Calculations on WNb<sub>2</sub>Ge<sub>2</sub>Si<sub>4</sub> (C2/m) (uniaxially strained by +2% along [001]) with DFT-LDA yield a DOS near E<sub>F</sub> (about ±0.2 eV) of 0.280 states/eV per atom.

With HSE06+BSE, we obtain for powellite (calcium molybdate) (P = 8 GPa) a ground-state direct-exciton binding energy of 1.227 eV, a lowest optically allowed excitonic transition energy of 4.035 eV and a real part of the complex refractive index at 589 nm with excitonic effects of 2.133. Experimentally, CaMoO4 (powellite, tetragonal, I41/a) at ambient pressure has a refractive index of 1.974 (at 589 nm).

Calculations on Sc<sub>2</sub>S (P-3m1) with rev-vdW-DF2 yield a ΔH<sub>f</sub> of -1.33 eV per atom.

With SevenNet-0 (machine-learned potential), we obtain for Co<sub>3</sub>Pt<sub>2</sub>PdNi<sub>2</sub> (Pmmm) a cell volume per atom of 12.8 A^3/atom.